Compound  Symmetry  Case  Functional  Remark  Result
the reaction Ni(cyclo[C(CHCH3)CHCHCHCH])(EtCp)* → Ni(EtCp)* + cyclo[C(CHCH3)CHCHCHCH]* on Ni/Si-terminated NiSi(111)  -  -  optB88-vdW//rev-vdW-DF2  the same calculation in rev-vdW-DF2 missed its lab check; the barrier may be far too high, as the path may not begin at the reactant's lowest pose  E_a from the adsorbed reactant 0.32 eV
gas-phase dissociative ionization e⁻ + RhCp(C2Me2)(CO) → RhCp(CO) + MeC≡CMe⁺ + 2 e⁻  -  C2Me2: 2-butyne  B2GP-PLYP-D3(BJ)//ωB97X-D3(BJ)  not checked against measurements; a ground state's spin is unsure  minimum energy thermochemically required for the reaction at 0 K 11.43 eV
the gas-phase reaction GeMe3(NMe2) → GeHMe3 + MeN=CH2  -  -  ωB97M-V//PBE0-D3(BJ)  not checked against measurements  ΔH^‡(298 K), single step 336.6 kJ/mol; one-step activation free energy at 298 K and 1 bar 336 kJ/mol; one-step activation free energy at 500 K and 1 bar 336 kJ/mol; one-step activation free energy at 700 K and 1 bar 336 kJ/mol
the aqueous cleavage of the Sn-O bond of Sn(OH)3-OSn(OH)3 (a cluster model of SnO2) by F⁻  -  1 further explicit water, etchant at 1 mol/L, a path on which the metal first binds the new group  ωB97M-V/SMD//B3LYP-D4  this method missed its lab check; the change with temperature is unreliable; the metal has fewer neighbors than in many solids, so may react far more easily than its film; the metal may hold too few waters; with so few waters the separated reactants lie too high, so the etchant seems too reactive; ωB97M-V's barriers on metals are below measured ones; forms with a further bridge, which can be much lower, were left out  ΔG‡(80 °C, largest rise from reactants or any earlier minimum) 71.7 kJ/mol; log10 of the per-bond transition state theory rate in s⁻¹ at 80 °C in 1 M etchant 2.3
Zn/Ti co-substituted wurtzite AlN with cation-site fractions of 12.5% Zn and 12.5% Ti  -  0 GPa, Al36Zn6Ti6N48 quasirandom supercell, single configuration  HSE06 hybrid DFT  this method missed its lab check  calculated electronic band gap (counting any defect levels) 2.49 eV
amorphous phase of In-Ga-Zn-O with 1:1:2 cation stoichiometry  -  H atom (neighbours Zn at 1.67 Å (which has 4 O), In at 1.90 Å (5 O); nearest O at 2.37 and 2.50 Å) at interstitial H (charge -1; as H on metal; nearest metals Zn at 1.7 Å, In at 1.9 Å, Zn at 2.3 Å, Zn at 2.9 Å and Ga at 3.1 Å)  HSE06 on r2SCAN geometries  such values missed their lab check, which had only other elements; a learned potential made the glass; usually not the lowest form at this charge; includes a lasting rearrangement of the glass  ²H quadrupole coupling constant C_Q 0.082 MHz; quadrupolar asymmetry parameter η_Q 0.13
AlN  P63mc  cleavage through a sheet of interstitial H in the (10-10) plane, wurtzite structure, 3.24 H per nm² or 1 per 2 primitive cells of the plane, neutral cell, cut between atomic planes 1.79 Å apart, with Al and N outermost on both sides, with H on the relaxed surface after cleaving  r2SCAN meta-GGA  may depend on the slab's thickness; on a k-mesh that may miss the band edges  calculated slab band gap including surface states 1.03 eV
lithium–arsenic neutral-atom pair in isolation  -  lowest electronic state found, relative to the separated-atom limit  scalar-relativistic r2SCAN  not checked against measurements  energy relative to the separated atoms at R = 0.8 Å 49.71 eV; energy relative to the separated atoms at R = 0.9 Å 31.90 eV; energy relative to the separated atoms at R = 1 Å 21.29 eV; energy relative to the separated atoms at R = 1.1 Å 14.67 eV; energy relative to the separated atoms at R = 1.2 Å 10.32 eV; energy relative to the separated atoms at R = 1.3 Å 7.344 eV
surface reaction Al(C2H5)2_ads → Al(C2H5)_ads + C2H5_ads at the Al/Co-terminated (110) surface of CoAl  -  -  RPBE//rev-vdW-DF2  this method puts whole depositions too far uphill  ΔE_rxn (species adsorbed separately) -0.45 eV
β-Si3N4  P63/m  interstitial Si, charge -1, spin 1/2, about Cs symmetry, nucleus: N with 3 Si at 1.73 to 1.75 Å, 2.96 Å from the atom with the most spin, mean of 2 alike  HSE06 hybrid DFT  -  p contribution to the site's PAW-sphere spin magnetisation 0.012 electrons
cubic BN  -  oxygen substituting for nitrogen  DD-RSH-CAM  a lower state may be missing; a further charge may be stable; this method missed its lab check  most positive thermodynamically stable charge state 1 e; minimum stable charge state -1 e
amorphous HfO2 with 6.7 OH per nm²  -  reaction O-[C8H11O2Si]* + Hf(NMe2)4 → O-Hf(NMe2)3* + [C8H11O2Si]NMe2* (Hf(NMe2)4 = tetrakis(dimethylamido)hafnium) at a full inhibitor layer of trimethoxy(phenyl)silane (bound by SiPh(OMe)3 + H* → SiC8H11O2* + CH4O; 2.5 per nm²), less one molecule per cell,, 1.19 nm² cell, gas at 10 Pa  transition-state theory on rev-vdW-DF2//r2SCAN+rVV10  not checked against measurements; an unconfirmed saddle; one patch of a glass that a learned potential made; the reference layer relaxed to a lower form; with estimated vibrations  log10[k(250 °C)/s⁻¹] for the adsorbed precursor state reacting -3.8